ordered In<sub>0.2</sub>Ga<sub>0.8</sub>P (No. 119)
functional: PET-OMat-S (machine-learned potential)
V/N: 22 Å³ per atom

TiGa2 (I41/amd), (001) surface, 18.1 Å film
functional: PBEsol
mean density of states in a window of roughly ±0.2 eV centred on E<sub>F</sub>: 0.401 states/eV per atom